When CH3NC(CH3)NCH2* + O* -> CH3NC(CH3)NCH* + OH* on Ru (0001) is calculated with RPBE//rev-vdW-DF2 (remark: not checked against measurements), the ΔE_rxn (species adsorbed separately) is 0.56 eV. When the reaction H2* → 2 H* on Mo(110) precovered with 8.0 O per nm² (1.12 nm² cell) is calculated with r2SCAN+rVV10//rev-vdW-DF2 (remark: not checked against measurements), the ΔE_rxn (species adsorbed separately) is -0.99 eV.